| formula | case | theory | remark | bond dissociation energy at 0 K [eV] |
|---|---|---|---|---|
| gas-phase dissociation PH2(SiMe3) → PH2 + SiMe3 | - | CCSD(T)//ωB97X-D3(BJ) | not checked against measurements | 3.21 |
| gas-phase dissociation ZrCpMe → ZrMe + Cp | - | CCSD(T)//ωB97X-D3(BJ) | not checked against measurements; a ground state's spin is unsure; spin-contaminated | 4.61 |
| gas-phase dissociation InMe2(NH3) → InMe(NH3) + CH3 | - | r2SCAN-D4//ωB97X-D3(BJ) | not checked against measurements | 1.23 |
| gas-phase dissociation SbH2(OiPr) → SbH(OiPr) + H | - | B2GP-PLYP-D3(BJ)//ωB97X-D3(BJ) | not checked against measurements | 2.62 |
| removal of one chlorine atom from an isolated NiClBr molecule to leave NiBr | - | PBE0-D3(BJ)//ωB97X-D3(BJ) | not checked against measurements | 3.81 |
| removal of one chlorine atom from an isolated ZrClBr3 molecule to leave ZrBr3 | - | r2SCAN-D4//ωB97X-D3(BJ) | not checked against measurements | 4.93 |
| removal of one hydrogen atom from an isolated SbH2 molecule to leave SbH | - | PBE0-D3(BJ)//ωB97X-D3(BJ) | not checked against measurements | 2.56 |
| gas-phase dissociation ZnMe(OMe) → Zn(OMe) + CH3 | - | r2SCAN-D4//ωB97X-D3(BJ) | not checked against measurements | 2.99 |
| the gas-phase dissociation SnCl3(NCO) → SnCl3 + NCO | - | ωB97M-V//ωB97X-D3(BJ) | not checked against measurements | 3.47 |
| the gas-phase dissociation GeHBr → GeH + Br | - | PBE0-D3(BJ)//ωB97X-D3(BJ) | not checked against measurements | 3.50 |
| removal of one hydrogen atom from an isolated H2NCH2CH2NH2 molecule to leave NH2CH2CH2NH | parent molecule: ethylenediamine | PBE0-D3(BJ)//ωB97X-D3(BJ) | not checked against measurements | 4.04 |
| dissociation of gaseous YCl2(NCO) into YCl2 and NCO | - | r2SCAN-D4//ωB97X-D3(BJ) | not checked against measurements | 5.22 |
| removal of one chlorine atom from an isolated ZrHCl3 molecule to leave ZrHCl2 | - | r2SCAN-D4//ωB97X-D3(BJ) | not checked against measurements | 5.14 |
| the gas-phase dissociation SnCl4(NCMe) → SnCl3(NCMe) + Cl | NCMe: acetonitrile | PBE0-D3(BJ)//ωB97X-D3(BJ) | not checked against measurements | 3.37 |
| removal of one fluorine atom from an isolated InF2Br molecule to leave InFBr | - | B2GP-PLYP-D3(BJ)//ωB97X-D3(BJ) | not checked against measurements | 4.35 |
| removal of one chlorine atom from an isolated GeClBr3 molecule to leave GeBr3 | - | ωB97M-V//ωB97X-D3(BJ) | not checked against measurements | 3.64 |
| removal of one iodine atom from an isolated SiHFBrI molecule to leave SiHFBr | - | ωB97M-V//ωB97X-D3(BJ) | not checked against measurements | 3.19 |
| gas-phase dissociation ZnH(iPr) → Zn(iPr) + H | - | PBE0-D3(BJ)//ωB97X-D3(BJ) | not checked against measurements | 3.08 |
| gas-phase dissociation Ir(allyl)2 → Ir(allyl) + allyl | - | B2GP-PLYP-D3(BJ)//ωB97X-D3(BJ) | not checked against measurements | 3.59 |
| gas-phase dissociation SnMeBr2 → SnBr2 + CH3 | - | B2GP-PLYP-D3(BJ)//ωB97X-D3(BJ) | not checked against measurements | 0.91 |
| removal of one hydrogen atom from an isolated SnH3F molecule to leave SnH2F | - | B2GP-PLYP-D3(BJ)//ωB97X-D3(BJ) | not checked against measurements | 3.11 |
| dissociation of gaseous Mo(NH2)2 into Mo(NH2) and NH2 | - | CCSD(T)//ωB97X-D3(BJ) | not checked against measurements; a structure keeps a stray imaginary mode | 3.69 |
| gas-phase dissociation LiCp → Li + Cp | - | PBE0-D3(BJ)//ωB97X-D3(BJ) | not checked against measurements | 3.52 |
| the gas-phase dissociation GeH3(SH) → GeH3 + SH | - | PBE0-D3(BJ)//ωB97X-D3(BJ) | not checked against measurements | 3.27 |
| the gas-phase dissociation GeH2(SiH3) → GeH2 + SiH3 | - | r2SCAN-D4//ωB97X-D3(BJ) | not checked against measurements | 2.18 |
| dissociation of gaseous W(OH)4 into W(OH)3 and OH | - | PBE0-D3(BJ)//ωB97X-D3(BJ) | not checked against measurements; a ground state's spin is unsure | 4.22 |
| the gas-phase dissociation nPrCOOH → nPr + HOCO | parent molecule: butyric acid | B2GP-PLYP-D3(BJ)//ωB97X-D3(BJ) | not checked against measurements | 3.92 |
| gas-phase dissociation YCl2(NHMe) → YCl(NHMe) + Cl | - | PBE0-D3(BJ)//ωB97X-D3(BJ) | not checked against measurements | 5.32 |
| the gas-phase dissociation RhH3 → RhH2 + H | - | PBE0-D3(BJ)//ωB97X-D3(BJ) | not checked against measurements | 2.74 |
| removal of one fluorine atom from an isolated PFCl2 molecule to leave PCl2 | - | B2GP-PLYP-D3(BJ)//ωB97X-D3(BJ) | not checked against measurements | 4.91 |
| the gas-phase dissociation HfH2Cl2 → HfH2Cl + Cl | - | r2SCAN-D4//ωB97X-D3(BJ) | not checked against measurements | 5.54 |
| the gas-phase dissociation SiFCl3 → SiCl3 + F | - | PBE0-D3(BJ)//ωB97X-D3(BJ) | not checked against measurements | 6.33 |